| crystal | space group | case | theory | remark | E_f [eV] |
|---|---|---|---|---|---|
| orthorhombic MoWV6 | Amm2 | neutral interstitial H, 32-atom cell, from the pure elements | SOGGA | doubtful: it includes the strain energy of another functional's geometry | -0.41 |
| tetragonal SnRh2Cr | I4/mmm | neutral Rh-on-Sn antisite defect, 32-atom cell, from the pure elements | r²SCAN | - | 2.05 |
| orthorhombic IrAsTe | Pmn2_1 | neutral Ir vacancy defect, 24-atom cell, from the pure elements | r²SCAN | - | 3.31 |
| tetragonal Ba8Sb5Te | I-4 | neutral Sb vacancy defect (site 2 of 2), 28-atom cell, from the pure elements | PBEsol | - | 1.42 |
| Al2BiSbO8 | Cmmm | neutral Sb-on-Al antisite, 24-atom cell, from the pure elements | PBEsol+D3(BJ) | doubtful: it includes the strain energy of another functional's geometry | 4.68 |
| tetragonal AlPt3Ca2Ge4 | P-4m2 | neutral interstitial H, 30-atom cell, from the pure elements | HSE06 | doubtful: it includes the strain energy of another functional's geometry | 0.42 |
| Sc4SbS3 | P63/mmc | neutral Sc vacancy (next to 6 S), 48-atom cell, from the pure elements | HSE06 | doubtful: it includes the strain energy of another functional's geometry | 0.84 |
| monoclinic AlGaSc2N4 | C2/m | neutral N vacancy defect (next to 2 Al, 1 Ga and 3 Sc), 32-atom cell, from the pure elements | r²SCAN | - | 4.16 |
| monoclinic Sn4S3Se4Te | Pm | neutral Sn-on-S antisite defect (site 3 of 3), 24-atom cell, from the pure elements | rVV10 | - | 0.76 |
| Hf5In3 | Cmmm | neutral Hf vacancy (site 2 of 3), 32-atom cell, In-rich | TM | doubtful: it includes the strain energy of another functional's geometry | 2.00 |
| Fe5CoGe6 | P2/m | neutral Ge vacancy (next to 2 Co and 4 Fe), 24-atom cell, from the pure elements | r²SCAN | doubtful: the cell may not be fully relaxed | 1.26 |
| rhombohedral Mo4C3 | R3m | neutral Mo vacancy defect (site 3 of 4), 28-atom cell, Mo-rich | PET-OMAD-S (machine-learned potential) | - | 2.70 |
| orthorhombic Au3Mn2 | Fmmm | neutral Au vacancy defect (10-fold site), 30-atom cell, Mn-rich | PBEsol | - | 1.76 |
| Cs2SnBr4I2 | I4/mmm | neutral I-on-Br antisite, 36-atom cell, from the pure elements | PET-OMAD-S (machine-learned potential) | - | 0.50 |
| trigonal Zn2Au2Ca3Sb4 | P-3m1 | neutral Ca vacancy defect (12-fold site), 44-atom cell, from the pure elements | r²SCAN | doubtful | 2.94 |
| monoclinic PdTi8Si2Sb4 | C2 | neutral interstitial O, 30-atom cell, from the pure elements | r²SCAN+D3(BJ)-ATM | - | -2.83 |